First-principles data

formula & space group & theory & net moment [μB/atom] \\
\hline
WFe5Al4 & P4/mmm & DFT-r2SCAN & 0.99 \\